First-principles data

We ran r2SCAN meta-GGA on LuIn<sub>3</sub> intermetallic in Pm-3m, #221 (remark: doubtful) and found that its density of states within about 0.2 eV of the Fermi energy is 0.389 states/eV per atom.